We ran r2SCAN on r2SCAN+rVV10 geometries on a surface Si atom (bonded to F and 2 Si, and to C of the adsorbate; 1.4 Å below the adsorbate-free surface's top heavy atom) beside reacted pyridine (inserted into a surface Si-Si bond) on Si(100)-(2×1), with one F on each dimer atom (coverage 0.85 per nm²) (remark: other products may be lower) and found that its Bader charge of Si (ground state) is 1.44 e and its Bader charge of Si (with the core hole, counting its charge) is 0.29 e.